We ran r2SCAN+rVV10 on bis(acetylacetonato)dicarbonylruthenium adsorbed on a full inhibitor layer of acetylacetone (enol) (bound by Hacac → C5H7O2* + ½ H2; 2.5 per nm²), less one molecule per cell, on bare Ru(0001) (1.57 nm² cell) and found that its shortest distance from the molecule's O to the surface's Ru is 2.21 Å, its shortest distance from the molecule's C to the surface's Ru is 1.92 Å, its Δz of the precursor's Ru from the undisturbed layer's top heavy atom, positive above it is 0.0 Å and its Q_Bader(adsorbate) is -1.22 e.
We ran HSE06-D3(BJ)//r2SCAN+rVV10 on the reaction MoCl5 → MoCl4* + Cl* at a full inhibitor layer of pinacolborane (bound by HBpin + H* → BC6H12O2* + H2; 2.7 per nm²), less one molecule per cell, on a-Al2O3 with a surface OH coverage of 7.2 per nm² (1.11 nm² cell) (remark: not checked against measurements; from a constrained structure, not a true saddle; one patch of a glass that a learned potential made; the slab has a lower form) and found that its TS energy relative to separated reactants is -0.68 eV, its activation energy from the adsorbed state is 0.79 eV and its TS energy on the inhibited surface relative to that on the uninhibited surface, each at its best site is 1.29 eV.
We ran optB88-vdW//r2SCAN+rVV10 on the reaction Ru(EtCp)* + H2 → RuH* + EtCpH on amorphous WO3 with 4.1 OH per nm² (a model of tungsten's native oxide), carrying the product of O-H* + Ru(EtCp)(dmpd) → O-Ru(EtCp)* + Hdmpd (1.46 nm² cell) (remark: not checked against measurements; one patch of a glass that a learned potential made; the precursor's own reaction is doubtful) and found that its reaction energy before product desorption, relative to the separated reactants is 0.08 eV and its overall energy change from isolated reactants to isolated products (with annealing of the surface) is 2.60 eV.
We ran rev-vdW-DF2//r2SCAN+rVV10 on bis(ethylcyclopentadienyl)ruthenium adsorbed on a full inhibitor layer of 1,2-ethanedithiol (bound by ethanedithiol → C2H5S2* + ½ H2; 6.1 per nm²) on bare Cu(111) slab (1.48 nm² cell) (remark: not checked against measurements) and found that its E_ads of the molecule (negative = bound) is -0.65 eV.
When MoO2Br2 adsorbed on a full inhibitor layer of bis(dimethylamino)dimethylsilane (bound by SiMe2(NMe2)2 → SiC4H12N* + C2H6N*; 1.3 per nm²) on bare W(110) slab (1.48 nm² cell) is calculated with r2SCAN+rVV10 (remark: not checked against measurements), the E_ads of the molecule (negative = bound) is -1.48 eV.
When the reaction RuO4 → RuO3* + O* on clean TiC(100) (1.21 nm² cell) is calculated with r2SCAN+rVV10 (remark: not checked against measurements), the reaction energy before product desorption, relative to the separated reactants is -5.13 eV.
We ran transition-state theory on r2SCAN+rVV10 on Mo(CO)6 adsorbed on a full inhibitor layer of octylphosphonic acid (bound by OctPO3H2 + NH2* → PC8H18O3* + NH3; 4.3 per nm²) on a-Si3N4 slab terminated by NH2 (4.3 nm⁻²) and NH (4.3 nm⁻²) (1.16 nm² cell) (remark: not checked against measurements; one patch of a glass that a learned potential made; the slab has a lower form; with estimated vibrations) and found that its activation energy of non-dissociative desorption at 250 °C (Arrhenius) is 0.38 eV, its log10 A (s⁻¹), molecular desorption, 250 °C is 16.4, its log10 of the molecular desorption rate constant in s⁻¹ at 150 °C is 11.9 and its log10 of the molecular desorption rate constant in s⁻¹ at 250 °C is 12.8.
When MoO2Cl2 adsorbed on a full inhibitor layer of butylphosphonic acid (bound by BuPO3H2 → PC4H10O3* + ½ H2; 5.4 per nm²), less one molecule per cell, on bare Co(0001) (1.47 nm² cell) is calculated with r2SCAN+rVV10 (remark: not checked against measurements; it binds more strongly between the inhibitors), the E_ads of the molecule (negative = bound) is -0.65 eV.
We ran optB88-vdW//r2SCAN+rVV10 on Mo(CO)6 adsorbed on a full inhibitor layer of ethanol (bound by EtOH → C2H5O* + ½ H2; 6.7 per nm²) on clean TiN(100) (1.78 nm² cell) (remark: not checked against measurements; its electronic state is in doubt) and found that its E_ads of the molecule (negative = bound) is -0.44 eV.
When the reaction Ru(C6H6)(chd·H)* + H2 → RuH(C6H6)* + chd·H2 on amorphous TiO2 with 4.1 OH per nm², carrying the product of O-H* + Ru(C6H6)(chd) → O-Ru(C6H6)(chd·H)* (1.46 nm² cell) is calculated with HSE06-D3(BJ)//r2SCAN+rVV10 (remark: not checked against measurements; one patch of a glass that a learned potential made), the reaction energy before product desorption, relative to the separated reactants is 0.23 eV, the reaction energy including product desorption, relative to the separated reactants is 0.93 eV and the desorption energy E_des of the gas-phase product is 0.70 eV.
We ran HSE06-D3(BJ)//r2SCAN+rVV10 on the reaction O-[C5H10F3Si]* + MoO2Cl2 → O-MoOCl2(O[C5H10F3Si])* at a full inhibitor layer of (dimethylamino)dimethyl(3,3,3-trifluoropropyl)silane (bound by SiMe2(C2H4CF3)(NMe2) + H* → SiC5H10F3* + C2H7N; 2.1 per nm²) on a-SiO2 with a surface OH coverage of 4.1 per nm² (1.45 nm² cell) (remark: not checked against measurements; one patch of a glass that a learned potential made; the slab has a lower form) and found that its reaction energy before product desorption, relative to the separated reactants is -0.27 eV.
When the reaction Mo(cht)(CO)2* + H2 → Mo(cht)(CO)(H2)* + CO on Cu2O(100) with 5.6 bridging OH per nm² (a model of copper's native oxide), carrying the product of Mo(cht)(CO)3 → Mo(cht)(CO)2* + CO (1.43 nm² cell) is calculated with HSE06-D3(BJ)//r2SCAN+rVV10 (remark: not checked against measurements; an unconfirmed saddle; the adsorbed and transition states count from slightly different forms of the surface), the activation energy from the adsorbed state is 1.52 eV.
We ran transition-state theory on r2SCAN+rVV10 on the reaction Ru(EtCp)2 → C14H17Ru* + H* (by C-H scission; Ru(EtCp)2 = bis(ethylcyclopentadienyl)ruthenium) at a full inhibitor layer of butylphosphonic acid (bound by BuPO3H2 + OH* → PC4H10O3* + H2O; 3.4 per nm²) on amorphous MoO3, OH coverage 4.1 nm⁻² (native MoOx model) (1.46 nm² cell, gas at 10 Pa) (remark: not checked against measurements; a structure isn't fully relaxed; from a constrained structure, not a true saddle; one patch of a glass that a learned potential made; with estimated vibrations) and found that its Arrhenius activation energy of the surface reaction starting from the adsorbed state at 250 °C is 2.28 eV, its base-10 logarithm of the unimolecular rate constant from the adsorbed state in s⁻¹ at 250 °C is -8.4, its common logarithm of the rate coefficient for the reverse process (per second) at 250 °C is -0.9 and its log10 of the forward turnover frequency in s⁻¹ at 250 °C, neglecting the reverse reaction is -17.3.
We ran transition-state theory on r2SCAN+rVV10 on the reaction C3H9OSi* + H* → C3H10OSi at a full inhibitor layer of (dimethylamino)trimethylsilane (bound by SiMe3(NMe2) + H* → SiC3H9* + C2H7N; 3.1 per nm²) on hydroxyl-covered (-111) face of monoclinic-phase HfO2 with 2.3 singly coordinated and 2.3 bridging OH species per nm² (1.31 nm² cell) (remark: this method missed its lab check on layers' densities and losses; a lower path may exist) and found that its kB T² d ln k_fwd/dT at 250 °C is 0.85 eV, its log10(A/s⁻¹) for the forward reaction at 250 °C is 13.4, its base-10 logarithm of the forward rate constant in s⁻¹ at 250 °C is 5.3 and its common logarithm of the rate coefficient for the reverse process (per second) at 250 °C is 10.8.
We ran r2SCAN+rVV10 on the reaction O-H* + Hf(NMe2)4 → O-Hf(NMe2)3* + HNMe2 (Hf(NMe2)4 = tetrakis(dimethylamido)hafnium) at a full inhibitor layer of butanethiol (bound by BuSH + OH* → C4H9S* + H2O; 3.8 per nm²), less one molecule per cell, on disordered RuO2 adlayer on Ru(0001) with surface OH coverage of 3.8 per nm² (model of native RuOx on Ru) (1.57 nm² cell) (remark: not checked against measurements; its electronic state is in doubt; one patch of a glass that a learned potential made; the reference layer relaxed to a lower form) and found that its reaction energy before product desorption, relative to the separated reactants is -0.98 eV.
We ran rev-vdW-DF2//r2SCAN+rVV10 on the reaction O-H* + Hf(NEtMe)4 → O-Hf(NEtMe)3* + HNEtMe (Hf(NEtMe)4 = tetrakis(ethylmethylamido)hafnium) on 4H-SiC(0001), with one OH on each top Si atom (1.80 nm² cell) (remark: r2SCAN+rVV10 missed its lab check on barriers; on the hexagonally stacked one of this polytype's two terraces) and found that its activation energy from the adsorbed state is 0.14 eV and its TS energy relative to separated reactants is -0.54 eV.